monoclinic In2 Se2 Te2 Zn1 [C2] was studied in N12, where its ΔH_f equals -0.4 eV atom⁻¹. rhombohedral Li2B (lithium boride) [R-3m] was studied in BLYP, where its ΔH_f equals -0.2 eV atom⁻¹. Within PET-OMAD-S (machine-learned potential), hexagonal ZrCuSn intermetallic [P6_3mc] is found to have a ΔH_f of -0.5 eV atom⁻¹. trigonal C4 Mo2 Si1 Ta1 [P3m1] was studied in TM, where its ΔH_f equals 0.1 eV atom⁻¹.